Simulation summary

zinc-blende CdTe, temperature: 600, bands: hse06, carriers: electrons, doping: 19; r2SCAN's bands fitted to HSE06's (with spin-orbit coupling); HSE06+SOC band gap of the bands used 1.28 eV
NaSbI4 (P2/c, No. 13), temperature: 600, bands: hse06, carriers: holes, doping: 19; r2SCAN's bands fitted to HSE06's (with spin-orbit coupling); HSE06+SOC band gap of the bands used 2.34 eV